DFT results

At the revPBE+D3(BJ) level, rock-salt GaAs (Fm-3m) shows a B_0 of 88 GPa. When GaAs (F-43m) is measured, the bulk modulus is 75.5 GPa.

At the PET-OMat-S (machine-learned potential) level, NbSn2Te6 (C2/m) shows a B_0 of 30 GPa.

At the DFT-PBEsol level, tetragonal KNaGa₂Te₄ (potassium sodium gallium telluride) (I422) (uniaxial strain ∥ [110]: +2%) shows a wavenumber of the lowest-lying optical phonon at the Brillouin zone centre (negative if imaginary) of 46.43 1/cm.

According to DFT-PBEsol, orthorhombic GeSi₃ (Pmn2₁) has a cell length a of 3.882 Å, a lattice constant b of 7.766 Å, a cell parameter along the c axis of 5.477 Å, a volumetric mass density of 3.155 g/cm^3, an average nearest-neighbor distance of 2.361 Å and a shortest Ge nearest-neighbour distance of 2.390 Å.

According to PW91, cubic ZnAg₂Ge (zinc silver germanide) (Fm-3m) has a volume of 17.6 Å³/atom.

According to DFT (LDA), tetragonal CdMnO₃ (cadmium manganese oxide) (I4/mcm) has a largest atomic spin magnetic moment of 2.503 μB.

According to EAM (force field), trigonal intermetallic AgCuAl₃ (P3m1) has a volume of 17.2 Å³/atom.

According to Stillinger-Weber (force field), trigonal Hg₂SeTe (P3m1) has a volume of 30.8 Å³/atom.

At the DFT-PBEsol level, InGaCuO4 (R3m) (+2% uniaxial strain along [0001]) shows an average transverse strain of -0.773 %.

At the HSE06@PBE level, InGa2AlO6 (R3) shows a calculated electronic band gap of 4.60 eV.

At the optB88-vdW level, hexagonal Mo₂SSe₃ (P-6m2) shows a calculated electronic band gap of 0.37 eV.

At the SevenNet-l3i5 (machine-learned potential) level, trigonal Cr₃NiSb₄ (chromium nickel antimonide) (P-3m1) shows a formation energy of -0.01 eV per atom.